Simulation summary

* RhBi, thin (10-10)-oriented layer, thickness ~7 Å, Sn replacing the outermost Bi atoms: DFT (PBE) (remark: doubtful) near-Fermi-level density of states (DOS, window half-width ≈ 0.2 eV) 0.644 states/eV per atom
* (110)-oriented Fe4Co surface (I4/m, no. 87), 9.0 Å thin film: DFT (PBE) near-Fermi-level density of states (DOS, window half-width ≈ 0.2 eV) 0.771 states/eV per atom, spin polarisation in the vicinity of the Fermi level -48.31 %, maximum spin magnetic moment on a single atom 2.919 μ_B
* Mg2Zn (C2/c, no. 15): WC near-Fermi-level density of states (DOS, window half-width ≈ 0.2 eV) 0.312 states/eV per atom
* (010)-oriented RuCoNi surface (P2_1/m, no. 11), 6.4 Å thin film: DFT (PBEsol) near-Fermi-level density of states (DOS, window half-width ≈ 0.2 eV) 1.529 states/eV per atom, spin polarisation in the vicinity of the Fermi level -7.06 %, maximum spin magnetic moment on a single atom 1.623 μ_B
* (11-20)-oriented L11 NiCu surface, 4.9 Å thin film: DFT (PBEsol) (remark: doubtful) near-Fermi-level density of states (DOS, window half-width ≈ 0.2 eV) 1.375 states/eV per atom
* NiCu3 (R-3m, no. 166): DFT (PBE) near-Fermi-level density of states (DOS, window half-width ≈ 0.2 eV) 0.509 states/eV per atom, Fermi velocity averaged over the Fermi surface 5.498 10⁵ m/s
* rock salt ZrC: rSCAN near-Fermi-level density of states (DOS, window half-width ≈ 0.2 eV) 0.134 states/eV per atom
* (010)-oriented VCoSi surface (Pnma, no. 62), 7.0 Å thin film: DFT (PBE) near-Fermi-level density of states (DOS, window half-width ≈ 0.2 eV) 1.288 states/eV per atom